{"compound": "first intermediate in the aqueous cleavage of the Si-O bond of Si(OSi(OH)3)2F-OSi(OH)3 (a cluster model of SiO2) by water", "system": "3 further explicit waters, in pure water, associative path; at this point: adduct", "method": "ωB97M-V/SMD//B3LYP-D4", "WBI of the Si–O bond to the leaving group": 0.60, "IAO charge on the central Si atom [e]": 1.96, "IAO charge on the leaving O [e]": -1.02}